- the reaction cyclo[CH2CH2CHCHCH]* → CpH* + H* on Ru(10-15): optB88-vdW//rev-vdW-DF2 (remark: not checked against measurements) reaction energy at infinite separation of the adsorbed species -0.42 eV
- elementary step Mo(CH2CHCH2)* + * → Mo* + CH2CHCH2* on Mo(110): rev-vdW-DF2 (remark: this method puts whole depositions too far uphill) reaction energy at infinite separation of the adsorbed species -0.13 eV
- reaction Al(C2H5)(acac)* → Al(C2H5)* + acac* on Al-terminated RuAl(100), acac: acetylacetonate: optB88-vdW//rev-vdW-DF2 (remark: this method puts whole depositions too far uphill) reaction energy at infinite separation of the adsorbed species 1.99 eV
- reaction IrO(EtCp)* → IrO* + (EtCp)* on Ir(111): rev-vdW-DF2 (remark: this method puts whole depositions too far uphill) reaction energy at infinite separation of the adsorbed species -0.60 eV
- a-SiO2 with a surface OH coverage of 4.1 per nm², reaction MoF6 → MoF5* + F* at a full inhibitor layer of trimethoxy(propyl)silane (bound by Si(nPr)(OMe)3 + H* → SiC5H13O2* + CH4O; 2.8 per nm²), less one molecule per cell,, 1.45 nm² cell: optB88-vdW//r2SCAN+rVV10 (remark: not checked against measurements; a product has no bond to the surface, and might desorb; one patch of a glass that a learned potential made; the slab has a lower form) reaction energy from the separated reactants to the adsorbed products -1.36 eV
- surface reaction CH3NHC_ads → CH3NC_ads + H_ads on single-crystal W(110): RPBE//rev-vdW-DF2 (remark: not checked against measurements) reaction energy at infinite separation of the adsorbed species -0.52 eV
- bare m-HfO2(001) surface, etch step *HfBr2 + HBr(g) → *HfBr2-Br + H (on 1 O) (HBr splitting its H-Br bond; once the site has reacted with 2 HBr), 1.06 nm² cell: ωB97M-V//r2SCAN+rVV10 (remark: not checked against measurements; other bonds change too; the product isn't quite the equation's; the surface is metastable, as it has a lower form) reaction energy from the separated reactants to the product -1.49 eV
- H loss from BHOCH(CH2N(CH3)2)(CH3)* to give BOCH(CH2N(CH3)2)(CH3)* + H* on the Cu(111) facet: optB88-vdW//rev-vdW-DF2 (remark: not checked against measurements) reaction energy at infinite separation of the adsorbed species 0.06 eV